Relaxed structures from a DFT study of the ligand transfer F* + SiHCl(CH3)2 → Cl* + SiHF(CH3)2, which hands Cl to a top Hf atom (originally bonded to 6 F) on amorphous HfF4

They can include metastable forms and reference structures, such as a clean host or a free molecule. Learned potentials proposed many of the starting structures, and made any amorphous part.

A slab (C2ClF84H7Hf21Si), relaxed in r2SCAN+rVV10 with the first 41 atoms held:
116
Lattice="11.8 0 0 0 11.8 0 0 0 27.5" pbc="T T F"
F 5.717 9.584 6
F 1.492 7.548 6.907
F 9.397 2.659 7.144
F 1.214 11.111 7.293
F 5.964 4.958 7.647
F 2.848 3.16 7.697
F 9.274 11.02 7.718
F 5.382 11.571 7.737
F 3.58 6.214 7.822
F 3.494 8.928 7.803
Hf 5.394 9.531 7.841
F 5.854 7.575 8.051
F 11.416 1.073 8.326
F 5.754 2.096 8.572
F 0.294 3.442 8.555
F 7.288 9.639 8.612
F 8.407 6.707 8.658
Hf 2.073 7.484 8.687
Hf 10.201 2.698 8.822
F 10.072 4.825 8.817
F 11.653 7.276 8.796
F 3.118 0.094 8.944
F 1.584 5.478 9.087
Hf 5.205 5.897 9.073
Hf 1.021 11.507 9.11
F 1.482 9.423 9.271
Hf 2.189 3.504 9.42
Hf 8.826 10.73 9.517
Hf 5.036 0.693 9.615
F 9.318 0.978 9.594
F 9.474 8.8 9.646
Hf 9.971 6.732 9.745
F 4.931 10.3 9.732
F 11.016 10.793 9.744
F 8.427 3.249 9.844
F 3.878 7.447 9.807
F 1.375 1.622 9.867
F 7.02 11.754 9.894
F 3.743 4.77 10.005
F 3.712 2.307 10.123
F 6.196 4.356 10.172
F 6.271 6.845 10.541
F 10.87 2.785 10.864
F 1.647 7.322 10.875
F 10.928 5.346 11.001
F 1.728 11.217 11.123
F 6.025 1.932 11.174
F 11.086 7.811 11.226
F 1.304 3.801 11.311
F 8.687 6.656 11.34
F 4.159 0.232 11.483
Hf 7.35 3.403 11.538
F 7.385 8.903 11.547
F 9.02 11.031 11.589
F 11.286 0.415 12.033
F 8.415 1.652 12.02
F 9.157 4.098 12.201
F 6.874 5.176 12.381
Hf 11.348 3.984 12.475
Hf 6.97 7.28 12.502
F 2.272 9.22 12.483
Hf 0.769 7.78 12.645
F 4.936 7.175 12.658
F 0.639 5.702 12.841
Hf 2.882 11.135 12.789
F 11.508 9.565 12.918
F 4.624 10.067 12.874
Hf 9.706 0.471 13.091
F 2.388 1.348 13.062
F 4.179 4.456 13.301
F 10.527 2.381 13.433
F 6.819 2.973 13.512
F 2.511 6.945 13.549
F 10.814 7.266 13.591
F 1.122 3.374 13.749
F 4.637 1.528 13.788
F 8.44 6.922 13.895
F 6.69 8.807 13.945
F 6.542 11.549 13.944
F 9.467 10.471 14.039
F 1.295 11.015 14.053
F 10.446 4.807 14.205
Hf 3.097 2.896 14.322
F 6.121 6.23 14.483
Hf 4.15 6.275 14.532
F 8.396 1.214 14.61
F 11.041 0.309 14.692
F 0.892 8.485 14.685
F 3.611 11.047 14.78
F 4.247 8.399 14.888
Hf 5.431 10.075 14.9
Hf 6.393 1.653 15.025
Hf 11.407 10.094 15.012
F 2.793 4.737 15.18
Hf 9.987 6.474 15.301
F 4.916 3.091 15.473
F 10.222 8.478 15.697
F 2.494 1.97 15.832
F 5.551 0.133 16.071
F 11.607 6.174 16.215
F 4.253 6.362 16.407
F 6.215 9.469 16.505
F 7.148 2.309 16.62
F 0.617 10.378 16.58
F 9.884 10.799 16.575
Cl 8.407 5.692 16.818
H 9.831 2.029 16.923
H 11.511 1.501 17.18
C 10.511 1.53 17.618
H 7.483 0.301 18.032
Si 9.907 11.639 18.026
H 10.558 2.136 18.526
C 8.176 11.524 18.644
H 7.836 10.487 18.67
H 10.846 10.868 18.867
H 8.121 0.121 19.66

A slab (C2ClF84H7Hf21Si), relaxed in r2SCAN+rVV10 with the first 41 atoms held:
116
Lattice="11.8 0 0 0 11.8 0 0 0 27.5" pbc="T T F"
F 5.717 9.584 6
F 1.492 7.548 6.907
F 9.397 2.659 7.144
F 1.214 11.111 7.293
F 5.964 4.958 7.647
F 2.848 3.16 7.697
F 9.274 11.02 7.718
F 5.382 11.571 7.737
F 3.58 6.214 7.822
F 3.494 8.928 7.803
Hf 5.394 9.531 7.841
F 5.854 7.575 8.051
F 11.416 1.073 8.326
F 5.754 2.096 8.572
F 0.294 3.442 8.555
F 7.288 9.639 8.612
F 8.407 6.707 8.658
Hf 2.073 7.484 8.687
Hf 10.201 2.698 8.822
F 10.072 4.825 8.817
F 11.653 7.276 8.796
F 3.118 0.094 8.944
F 1.584 5.478 9.087
Hf 5.205 5.897 9.073
Hf 1.021 11.507 9.11
F 1.482 9.423 9.271
Hf 2.189 3.504 9.42
Hf 8.826 10.73 9.517
Hf 5.036 0.693 9.615
F 9.318 0.978 9.594
F 9.474 8.8 9.646
Hf 9.971 6.732 9.745
F 4.931 10.3 9.732
F 11.016 10.793 9.744
F 8.427 3.249 9.844
F 3.878 7.447 9.807
F 1.375 1.622 9.867
F 7.02 11.754 9.894
F 3.743 4.77 10.005
F 3.712 2.307 10.123
F 6.196 4.356 10.172
F 6.27 6.859 10.523
F 10.857 2.757 10.875
F 1.65 7.369 10.861
F 10.891 5.308 10.99
F 1.716 11.213 11.125
F 6.031 1.935 11.162
F 1.308 3.757 11.302
F 8.662 6.656 11.321
F 11.059 7.728 11.289
F 4.146 0.247 11.477
F 7.372 8.935 11.49
Hf 7.351 3.414 11.553
F 9.023 11.061 11.597
F 8.416 1.667 12.027
F 11.295 0.37 12.131
F 9.153 4.093 12.249
F 6.878 5.198 12.387
Hf 11.364 3.983 12.474
Hf 6.956 7.318 12.46
F 2.298 9.229 12.501
F 4.917 7.169 12.624
F 0.718 5.696 12.706
Hf 0.804 7.759 12.654
F 11.52 9.516 12.848
Hf 2.874 11.158 12.783
F 4.64 10.118 12.866
F 2.395 1.374 13.043
Hf 9.68 0.504 13.125
F 4.21 4.463 13.294
F 10.557 2.379 13.451
F 6.759 2.939 13.493
F 2.518 6.93 13.587
F 1.164 3.4 13.75
F 8.482 7.091 13.815
F 10.964 7.203 13.769
F 4.615 1.466 13.851
F 6.668 8.854 13.89
F 9.466 10.467 14.037
F 1.242 11.094 14.018
F 6.584 11.553 13.984
F 10.63 4.873 14.175
Hf 3.115 2.901 14.324
Hf 4.192 6.27 14.508
F 6.172 6.329 14.452
F 8.388 1.276 14.637
F 0.998 8.581 14.678
F 10.925 0.295 14.811
F 3.531 10.959 14.781
F 4.25 8.382 14.864
Hf 5.406 10.086 14.884
Hf 11.412 10.081 14.913
Hf 6.394 1.646 15.073
F 2.834 4.747 15.186
Hf 9.804 6.443 15.311
F 4.952 3.124 15.457
F 10.215 8.587 15.605
F 2.529 1.979 15.837
Cl 8.404 4.613 15.936
F 5.459 0.091 16.036
F 4.336 6.34 16.388
F 6.184 9.411 16.478
F 11.196 6.256 16.567
F 8.438 7.369 16.74
F 0.194 10.398 16.673
F 7.01 2.06 16.792
H 5.69 7.376 18.104
H 6.426 5.798 18.393
Si 8.119 7.56 18.391
H 8.197 9.026 18.553
C 6.453 6.852 18.676
H 9.499 5.618 18.995
H 10.473 7.094 18.972
C 9.5 6.682 19.238
H 6.201 6.926 19.738
H 9.377 6.779 20.32
